Calculated properties

crystal & symmetry & case & method & remark & result \\
\hline
wurtzite AlN & - & boron-lithium pair (B_Al–Li_Al), charge state -2 & DFT-r2SCAN & such values missed their lab check & N 1s binding energy shift relative to defect-free bulk in the initial-state approximation (single atom 1.0 Å from the defect centre) -1.60 eV; initial-state N 1s BE shift vs. pristine bulk (one atom at 2.3 Å from the defect center, lower-valued of 2 distinct environments there) -0.68 eV; N 1s BE shift vs. defect-free bulk in the initial-state approximation (single atom 2.3 Å from the defect centre, higher-valued of 2 environments at this distance) -0.62 eV; initial-state N 1s BE shift vs. pristine bulk (one atom at 2.6 Å from the defect center, lower-valued of 2 distinct environments there) -2.14 eV; N 1s BE shift vs. defect-free bulk in the initial-state approximation (single atom 2.6 Å from the defect centre, higher-valued of 2 environments at this distance) -1.98 eV; N 1s binding energy shift relative to defect-free bulk in the initial-state approximation (single atom 3.1 Å from the defect centre) -0.63 eV \\
h-BN & P6_3/mmc & nitrogen-nitrogen pair (N_B–N_B), expt. lattice, Q = 0 & DFT-r2SCAN & such values missed their lab check & N 1s binding energy shift relative to defect-free bulk in the initial-state approximation (single atom 0.9 Å from the defect centre) 2.40 eV; N 1s ΔBE (initial state, defective minus perfect crystal, 2-atom average at 1.2 Å from the defect center) 3.92 eV; N 1s ΔBE (initial state, defective minus perfect crystal, 2-atom average at 1.9 Å from the defect center) 1.39 eV; N 1s ΔBE (initial state, defective minus perfect crystal, 2-atom average at 2.6 Å from the defect center) 1.52 eV; N 1s binding energy shift relative to defect-free bulk in the initial-state approximation (single atom 3.1 Å from the defect centre) 0.22 eV; N 1s binding energy shift relative to defect-free bulk in the initial-state approximation (single atom 3.3 Å from the defect centre) -0.23 eV \\
wurtzite GaN & P63mc & Zn on Ga's site next to interstitial Be, charge +1 & DFT-r2SCAN & such values missed their lab check & N 1s ΔBE (initial state, defective minus perfect crystal, 2-atom average at 1.6 Å from the defect center) 0.70 eV; N 1s binding energy shift relative to defect-free bulk in the initial-state approximation (single atom 2.5 Å from the defect centre) 0.00 eV; N 1s binding energy shift relative to defect-free bulk in the initial-state approximation (single atom 2.7 Å from the defect centre) -0.06 eV; N 1s binding energy shift relative to defect-free bulk in the initial-state approximation (single atom 2.8 Å from the defect centre) 1.03 eV; N 1s binding energy shift relative to defect-free bulk in the initial-state approximation (single atom 3.0 Å from the defect centre) 0.41 eV \\